First-principles data

At the MACE-MPA-0+D3(BJ) (machine-learned potential) level, Nd2W2O9 (P-1) shows a K0 of 109 GPa.

At the MACE-MPA-0 (machine-learned potential) level, AgZnVSO3 (P1) shows a lowest optical-branch frequency at the BZ center (negative for an imaginary mode) of 41.24 cm⁻¹.

At the rSCAN level, TiNiGe (F-43m) (in the unit cell of TiNiSn) shows a total magnetic moment per atom of 0.00 μ_B/atom.

At the PET-OMAD-S (machine-learned potential) level, BeHgZnTe3 (Imm2) (remark: without LO-TO splitting) shows an ω_max(Γ) of 443 cm⁻¹.

According to rev-vdW-DF2, TiAlTa2C4 (P2/m) has an atomic volume of 10.5 Å³/atom.

According to HSE06, NiInSn (Ima2) (remark: doubtful: the cell and its end members may not have kept one structure) has an enthalpy of mixing ΔH_mix from the I4/mcm end members NiIn2 and NiSn2 of -19.95 meV/atom.

According to r2SCAN, Mg2GeO4 (Fd-3m) has a calculated band gap Eg of 4.13 eV. In experiments on Mg2GeO4 (spinel, Fd-3m), the optical gap is 5.1 eV (film, spectroscopic ellipsometry).

At the PBEsol level, Ta2RhAl3 (P63/mmc) (remark: without LO-TO splitting) shows an ω_max(Γ) of 535 cm⁻¹.